Computed values

clean Al(111), Si atom (in SiH2; bonded to 2 H, and to 3 Al of the surface) of the adsorbed product of the step SiH2Cl* → SiH2* + Cl* (earlier: SiH2Cl2 dissociates at its bond to Cl), areal coverage of 0.91 per square nanometer by r²SCAN+rVV10 (remark: the product may have lower forms) -> length of the shortest silicon–hydrogen bond 1.49 Å, max. Si-H bond distance 1.57 Å, minimum adsorbate–substrate bond length d(Si–Al) 2.47 Å, longest Si–Al bond length to the surface 2.71 Å, height above the topmost non-hydrogen atom of the adsorbate-free surface 1.9 Å
hydroxylated m-ZrO2(-111) termination (per nm²: 2.3 terminal OH, 2.3 μ-OH, 2.3 H2O), Si atom (in SiH3; bonded to 3 H, and to O of the surface) of the adsorbed product of the step O-H* + SiH3(NiPr2) → O-SiH3* + HNiPr2, areal coverage of 0.75 per square nanometer by r²SCAN+rVV10 (remark: the product may have lower forms) -> length of the shortest silicon–hydrogen bond 1.48 Å, max. Si-H bond distance 1.51 Å, Si–O bond length to the surface 1.62 Å, height above the topmost non-hydrogen atom of the adsorbate-free surface 0.7 Å